Q: What does DFT-r2SCAN give for Rh7Ag (space group Fm-3m) (-2.4% equibiaxial strain in (001))?
A: The volumetric mass density is 12.46 g/cm³, the average nearest-neighbor distance is 2.647 Å, the shortest Rh–neighbor distance in the first coordination shell is 2.647 Å, the longest center-to-vertex distance in the Rh coordination polyhedron is 2.717 Å and the out-of-plane strain ε⊥ for the (001) orientation is 2.700 %.

Task: estimate the DFT-r2SCAN result for ZrWGe (space group P4/nmm).
Answer: volumetric mass density 10.84 g/cm³, average nearest-neighbor distance 2.729 Å, a-axis length 3.814 Å, lattice parameter c 7.321 Å and average distance from the W site to its 8 nearest neighbors 2.706 Å

Q: What does DFT-r2SCAN give for Sc6In2ON (space group P4/mmm)?
A: The volumetric mass density is 4.975 g/cm³, the average nearest-neighbor distance is 2.402 Å, the a-axis length is 4.455 Å, the lattice parameter c is 8.904 Å and the average distance from the O site to its 6 nearest neighbors is 2.235 Å.

Task: estimate the r²SCAN+D3(BJ) result for PCl2 (space group P-1).
Answer: volumetric mass density 2.085 g/cm³, average nearest-neighbor distance 2.056 Å, a-axis length 4.373 Å, lattice parameter b 6.285 Å, lattice parameter c 6.465 Å and average distance from the Cl site to its first coordination shell 2.057 Å

Q: What does DFT-r2SCAN give for Ga2CS (space group I-42d)?
A: The volumetric mass density is 4.820 g/cm³ and the a-axis length is 5.074 Å.

Task: estimate the DFT-r2SCAN result for Mo2SnGe (space group R3m).
Answer: volumetric mass density 9.296 g/cm³, average nearest-neighbor distance 2.677 Å, a-axis length 3.096 Å, lattice parameter c 24.74 Å and average distance from the Ge site to its 6 nearest neighbors 2.625 Å

Q: What does DFT-r2SCAN give for SrCdO2 (space group P4/mmm)?
A: The volumetric mass density is 6.341 g/cm³, the average nearest-neighbor distance is 2.464 Å, the a-axis length is 3.511 Å, the lattice parameter c is 4.929 Å and the average distance from the Sr site to its 6 nearest neighbors is 2.477 Å.

Q: What does DFT-PBEsol give for MgCd4S4Se (space group Imm2)?
A: The volumetric mass density is 4.530 g/cm³, the average nearest-neighbor distance is 2.516 Å, the a-axis length is 4.146 Å, the lattice parameter b is 4.146 Å, the lattice parameter c is 29.06 Å and the average distance from the Cd site to its 4 nearest neighbors is 2.552 Å.